Calculated properties

cubic TiVOsAl in #216, transition: Curie / r2SCAN linear response / mean-field Curie temperature from linear-response theory 632 K / linear-response Curie–Weiss temperature Θ_CW 632 K / spin-wave bandwidth (linear response) 172 meV